Simulation summary

According to r2SCANh, Li$_5$Lu$_5$Mg$_2$O$_{12}$ [#22] has a formation energy from the elements of -3.12 eV per atom.
According to r2SCAN, MnReO$_4$ [#2] has a formation energy from the elements of -1.84 eV per atom.